Crystal & System & Theory & Remark & C_Q(⁶⁷Zn) [MHz] & Electric field gradient asymmetry parameter \\
\hline
amorphous InGaZnO4 of low density (4.75 g/cm³) & Zn atom (neighbours O at 1.92, 2.00 and 2.08 Å; H at 1.67 Å; nearest metal Ga at 2.95 Å; 1.67 Å from the defect) at interstitial H (charge -1; as H on metal; nearest metals Zn at 1.7 Å, In at 2.1 Å, Zn at 2.9 Å, In at 2.9 Å and Ga at 3.3 Å) & HSE06 on r2SCAN geometries & such values missed their lab check; a learned potential made the glass; usually not the lowest form at this charge & 13.2 & 0.79 \\